WVN (P4/nmm) / PET-OMAD-S (machine-learned potential) / modulus of rigidity (Hill average): 134.9 GPa / modulus of elasticity (Hill average): 352.4 GPa / second-order elastic constant C11: 474.4 GPa / second-order elastic constant C12: 345.0 GPa / second-order elastic constant C13: 147.9 GPa / second-order elastic constant C33: 514.1 GPa